Calculated properties

r2SCAN+rVV10 run on FeRb3S3 (No. 14) finished: density = 3.28 g/cm³, energy above competing phases = -22 meV/atom, cohesive energy = 3.57 eV/atom
DFT-HSE06 run on Cs2NaLaAs2 (P42/nmc) finished: calculated band gap = 1.95 eV
DFT-PBEsol run on GaH6LiMg (No. 1) finished: volume = 10.3 Å³ per atom
DFT-r2SCAN run on Cu2GaInS4 (No. 82) finished: net magnetic moment = 0.00 μB per atom
DFT-r2SCAN run on Cs2CuO2 (I4/mmm) finished: calculated least direct gap = 0.38 eV
DFT-r2SCAN run on SrB4O7 (Fmm2) finished: shear modulus = 118 GPa, Young's modulus = 285 GPa
DFT-r2SCAN run on CMnN2 (No. 166) finished: density = 3.46 g/cm³, cohesive energy = 5.41 eV/atom
DFT-PBE run on B3ClO4 (No. 43) finished: volume = 15.2 Å³ per atom
r2SCANh run on CaMgS2 (No. 10) finished: formation energy = -1.98 eV per atom
DFT-r2SCAN run on RuReO4 (P21) finished: formation energy = -1.43 eV per atom
DFT-r2SCAN run on GdH4Mo3Nb2 (No. 123) finished: net magnetic moment = 0.73 μB per atom
DFT-r2SCAN run on GePt2Ta5 (No. 140) finished: bulk modulus = 235 GPa